We ran DD-PBE0 on interstitial H in amorphous Sn-Zn oxide (Sn:Zn = 1:2) (remark: a learned potential made the glass; the activation energy is too high, to judge by measurements on In-Ga-Zn oxides) and found that its inter-sample standard deviation of the long-range activation barrier for migration from the deepest site, charge state +1 is 0.12 eV.
We ran DD-PBE0 on a-InGaZnO4 (cooled at 270 K/ps) with interstitial H (remark: a learned potential made the glass; the activation energy is too high, to judge by measurements) and found that its inter-sample standard deviation of the long-range activation barrier for migration from the deepest site, charge state +1 is 0.23 eV.
When O-site vacancy in amorphous quaternary In–Ga–Zn–O, In:Ga:Zn = 10:1:1 is calculated with HSE06 (relaxed in HSE06) (remark: a learned potential made the glass; not checked against measurements), the inter-sample standard deviation of the long-range activation barrier for migration from the deepest site, charge state +2 is 0.23 eV.